Simulation summary

Within HISS, a carbon atom occupying an oxygen lattice site (C_O) in m-hafnia (at the O site with 4 Hf neighbors (average distance 2.20 Å), spin moment 1 μB in the +1 charge state and 0 μB in the 0 charge state, with the +1 charge state in a metastable structure) (remark: one charge is never the lowest (negative U); such values missed their lab check) is found to have a 0 K emission peak width (FWHM) for capture of a CBM electron by the +1 charge state of 0.54 eV.

Within HISS, a rhenium atom occupying a zirconium lattice site (Re_Zr) in baddeleyite (zirconium dioxide) (total spin moment of 3 μB in the 0 charge state and 2 μB in the -1 charge state) (remark: the host also self-traps holes; such values missed their lab check) is found to have a luminescence band width at 0 K for capture of a hole by the defect with charge -1 of 0.58 eV.

A molybdenum atom occupying a gallium lattice site (Mo_Ga) in wurtzite gallium(III) nitride (P63mc, No. 186) (total spin moment of 1 μB in the +2 charge state and 2 μB in the +1 charge state) was studied in DD-r2SCAN (remark: such values missed their lab check), where its 0 K emission peak width (FWHM) for capture of a CBM electron by the +2 charge state equals 0.48 eV and its luminescence band width at 0 K for capture of a hole by the defect with charge +1 equals 0.47 eV.

The iron interstitial (Fe_i) in beta-silicon nitride (N↑ − N↓ equivalent to 2 μB at q = 0 and 3 μB at q = -1, higher-lying local minimum at q = -1) was studied in DD-r2SCAN (remark: such values missed their lab check), where its luminescence band width at 0 K for capture of a hole by the defect with charge -1 equals 0.63 eV.

Within HISS, a manganese atom occupying a silicon lattice site (Mn_Si) in 4H-silicon carbide (P63mc, No. 186) (at the h site of Si, total magnetic moment 4 μ_B for q = -1 and 5 μ_B for q = -2) (remark: such values missed their lab check) is found to have a 0 K emission peak width (FWHM) for capture of a CBM electron by the -1 charge state of 0.43 eV and a luminescence band width at 0 K for capture of a hole by the defect with charge -2 of 0.40 eV.

Within HISS, a lithium–vacancy defect pair (Li_i–V_Si) in diamond cubic silicon (Fd-3m, No. 227) (total spin moment of 3 μB in the 0 charge state and 2 μB in the -1 charge state) (remark: the spin is unsure; such values missed their lab check) is found to have a 0 K emission peak width (FWHM) for capture of a CBM electron by the 0 charge state of 0.16 eV and a luminescence band width at 0 K for capture of a hole by the defect with charge -1 of 0.15 eV.

A silver atom occupying a gallium lattice site (Ag_Ga) in β-gallium(III) oxide (Ga site with 6 O ligands, mean bond length 2.00 Å, net spin moment 0 μB when the charge is +2 and 1 μB when it is +1) was studied in HISS (remark: a lower electronic state was found; such values missed their lab check), where its 0 K emission peak width (FWHM) for capture of a CBM electron by the +2 charge state equals 0.52 eV.

A fluorine–vacancy defect pair (F_i–V_Si) in zincblende SiGe (alloy with ordered site occupancy, spin-only moment 2 μ_B at charge state -1, 1 μ_B at charge state -2) was studied in HISS (remark: the same atoms are lower as another defect; the spin is unsure; such values missed their lab check), where its luminescence band width at 0 K for capture of a hole by the defect with charge -2 equals 0.08 eV.